We ran r2SCAN on a neutral As vacancy (site 2 of 3) in Al5As3Sb2 [R3m] (40-atom cell, from the pure elements) and found that its formation energy is 4.18 eV.
We ran HSE06 on the neutral point defect Mg_Ge (site 1 of 3) in Sr2MgPd3Ge4 [P-4m2] (30-atom simulation cell, with respect to the elemental phases) (remark: doubtful: it includes the strain energy of another functional's geometry) and found that its formation energy is -0.27 eV.
When a neutral Si vacancy in SiBi3O7 [P63] (44-atom cell, from the pure elements) is calculated with PBEsol, the formation energy is 10.20 eV.
When the neutral point defect Se_Rh in LaRh6Se8 [R-3] (30-atom simulation cell, with respect to the elemental phases) is calculated with r2SCAN+SOC (remark: doubtful: it includes the strain energy of another functional's geometry), the formation energy is 1.64 eV.
When the neutral point defect O_i in Ca2Cu3AlGe4 [P-4m2] (30-atom simulation cell, with respect to the elemental phases) is calculated with AM05 (remark: doubtful: it includes the strain energy of another functional's geometry), the formation energy is -2.05 eV.
When the neutral point defect Vac_Hf in HfCuAl2 [P4/mmm] (32-atom simulation cell, with respect to the elemental phases) is calculated with HSE06 (remark: doubtful: it includes the strain energy of another functional's geometry), the formation energy is 2.61 eV.
When the neutral point defect Vac_Hf in LaHf2Zn9 [R-3m] (36-atom simulation cell, with respect to the elemental phases) is calculated with r2SCAN+D3(BJ)-ATM, the formation energy is 2.16 eV.
We ran r2SCAN+SOC on the neutral point defect Cu_Pt in PtCu2Al [C2/m] (36-atom simulation cell, with respect to the elemental phases) (remark: doubtful: it includes the strain energy of another functional's geometry) and found that its formation energy is 1.11 eV.
When the neutral point defect C_i in YAuGa6 [P4/mmm] (32-atom simulation cell, with respect to the elemental phases) is calculated with PBEsol, the formation energy is 5.18 eV.
When the neutral point defect Ir_Ge in Ca2Ir2GeSi [P4mm] (24-atom simulation cell, with respect to the elemental phases) is calculated with r2SCAN, the formation energy is 1.68 eV.
When the neutral point defect Hf_Ta in Hf3Ta2C5 [C2/m] (30-atom simulation cell, with respect to the elemental phases) is calculated with MS1 (remark: doubtful: it includes the strain energy of another functional's geometry), the formation energy is -0.86 eV.
When the neutral point defect Vac_Au (next to 12 Au) in NiAu7 [Fm-3m] (32-site supercell, μ_Ni at the Ni-rich limit) is calculated with PBEsol, the formation energy is 0.45 eV.
We ran PBEsol on the neutral point defect Vac_N (next to 6 Nb) in TaNb7N5 [Amm2] (26-atom simulation cell, with respect to the elemental phases) and found that its formation energy is 2.82 eV.
When the neutral point defect Vac_Pd in Y2IrPdC [P4/mmm] (40-atom simulation cell, with respect to the elemental phases) is calculated with SevenNet-0 (machine-learned potential), the formation energy is 0.86 eV.
When a neutral Ba vacancy in Ba2Pd6BSb [C2/m] (30-atom cell, from the pure elements) is calculated with HSE06 (remark: doubtful: it includes the strain energy of another functional's geometry), the formation energy is 3.59 eV.
When a neutral Nb vacancy in TiHf2NbC4 [P2/m] (32-atom cell, from the pure elements) is calculated with PBEsol, the formation energy is 8.23 eV.
When the neutral point defect Vac_Mn in TiMnTe4 [P-3m1] (24-atom simulation cell, with respect to the elemental phases) is calculated with r2SCAN (remark: doubtful: it includes the strain energy of another functional's geometry), the formation energy is 2.63 eV.
We ran MACE-MPA-0+D3(BJ) (machine-learned potential) on the neutral point defect Zn_Ga (next to 2 N) in Zn3Ga2Si3N8 [Cmm2] (32-atom simulation cell, with respect to the elemental phases) and found that its formation energy is 1.30 eV.
When a neutral C vacancy (next to 1 Ta and 5 Ti) in TaTi4C5 [I4/m] (30-atom cell, from the pure elements) is calculated with r2SCAN, the formation energy is 0.88 eV.
We ran optB88-vdW on a neutral Ru-on-Al antisite (next to 10 Al and 1 Ru) in RuNiAl12 [Amm2] (42-atom cell, from the pure elements) (remark: doubtful: it includes the strain energy of another functional's geometry) and found that its formation energy is -1.96 eV.
We ran PET-OMat-S (machine-learned potential) on the neutral point defect Ag_Al (site 3 of 3) in Y2AgAl8 [P4/mmm] (33-atom simulation cell, with respect to the elemental phases) and found that its formation energy is -0.08 eV.
We ran HSE06 on a neutral Rh vacancy in Ca2RhZn3 [R-3m] (24-atom cell, from the pure elements) (remark: doubtful: it includes the strain energy of another functional's geometry) and found that its formation energy is 2.32 eV.
When a neutral Pb vacancy (site 4 of 4) in Pb3Se2Te [P2/m] (24-atom cell, from the pure elements) is calculated with MS2 (remark: doubtful: it includes the strain energy of another functional's geometry), the formation energy is 2.19 eV.
When the neutral point defect Vac_S (2-fold site) in In5As3S3 [Pm] (33-atom simulation cell, with respect to the elemental phases) is calculated with HSE06 (remark: doubtful: it includes the strain energy of another functional's geometry), the formation energy is 1.23 eV.
We ran PBEsol on the neutral point defect Mg_Ca in CaMgIn [P31m] (27-atom simulation cell, with respect to the elemental phases) and found that its formation energy is 0.86 eV.
When the neutral point defect Mo_Nb in NbW5Mo2 [I4/mmm] (32-atom simulation cell, with respect to the elemental phases) is calculated with HSE06 (remark: doubtful: it includes the strain energy of another functional's geometry), the formation energy is 0.26 eV.
We ran LDA on a neutral Se vacancy (site 3 of 4) in Ba2SiSe5 [Cm] (32-atom cell, from the pure elements) (remark: doubtful: it includes the strain energy of another functional's geometry) and found that its formation energy is 0.37 eV.
We ran r2SCAN on the neutral point defect Zr_i in Zr3N2 [R-3c] (30-site supercell, μ_Zr at the Zr-rich limit) and found that its formation energy is 7.22 eV.
We ran PBEsol on the neutral point defect S_i in Cd4ZnSSe4 [R3m] (30-atom simulation cell, with respect to the elemental phases) and found that its formation energy is 1.37 eV.
When the neutral point defect Vac_Zn in LaZnSbO [R-3m] (32-atom simulation cell, with respect to the elemental phases) is calculated with r2SCAN (remark: doubtful), the formation energy is 0.80 eV.
We ran LDA on the neutral point defect S_Ag in AgCuPS4 [I-4] (35-atom simulation cell, with respect to the elemental phases) (remark: doubtful: it includes the strain energy of another functional's geometry) and found that its formation energy is 1.11 eV.
We ran PBEsol on a neutral Cr-on-Ti antisite in Cr2TiO4 [Fddd] (28-atom cell, from the pure elements) and found that its formation energy is 3.75 eV.